DFT results

r2SCAN run on Y5Si3C in P63/mcm finished: net magnetic moment = 0.0 μB/atom
r2SCAN run on triclinic MgIn₂Ti(BO₃)₄ in P1̄, (11̄0) slab finished: surface energy = 1.0 J/m2
r2SCAN run on triclinic TiGe₂NbO₆ in P1 finished: net magnetic moment = 0.0 μB/atom
r2SCAN run on monoclinic ScHf₅N₄ in C2/m finished: volume = 14 Å³/atom
r²SCAN+rVV10 run on orthorhombic Na₃Au in Cmcm finished: formation energy = -0.2 eV/atom
r2SCAN run on monoclinic NaHf₅Ti₂Si₇Te₇ in C2/c finished: density = 6.49 g/cm³, energy above competing phases = 44 meV/atom, cohesive energy = 4.90 eV/atom, states at Fermi level = 0.28 per eV per atom
r²SCAN+rVV10 run on cubic AgZn₄S₄Cl in P2₁3 finished: calculated band gap = 1.9 eV
r2SCAN run on Th7Co4Ge2Si7 in Cmmm finished: bulk modulus = 104 GPa
r2SCAN run on orthorhombic ZrAl in Pbam finished: density = 5.09 g/cm³, energy above competing phases = 79 meV/atom, cohesive energy = 5.10 eV/atom, states at Fermi level = 0.74 per eV per atom; vs experiment: ZrAl (Cmcm): density 5.02 g/cm³ (X-ray density, Guinier X-ray diffraction)
HSE06 run on Cs2CrO4 in Pnma finished: calculated least direct gap = 4.68 eV
r2SCAN run on hexagonal Fe₂GaB in P6̄m2, elements: metals finished: energy of the cheapest swap of two unlike atoms = 1.10 eV
r²SCAN+rVV10 run on orthorhombic LaCuTe₂ in Pnma finished: formation energy = -1.2 eV/atom
r2SCAN run on trigonal Mg₃Ga₂W₄O₁₈ in P321, NSP calculation finished: volume = 11 Å³/atom
r²SCAN+U run on orthorhombic Ba₂CoSbO₆ in Amm2 (remark: the crystal is unstable) finished: energy to give off O2 = 1.34 eV per molecule
r2SCAN run on tetragonal BeSiP₂ in P4̄m2 finished: density = 2.47 g/cm³, energy above competing phases = 8 meV/atom, cohesive energy = 4.25 eV/atom
r2SCAN run on Na3Sr2CaIn3O9 in C2 finished: volume = 13 Å³/atom